First-principles data

LDA run on Ag4Hg2Sn2SeS7 (P1) (remark: doubtful: it includes the strain energy of another functional's geometry) finished: enthalpy of mixing ΔH_mix from the Pmn21 end members Ag2HgSnSe4 and Ag2HgSnS4 = -1.333 meV per atom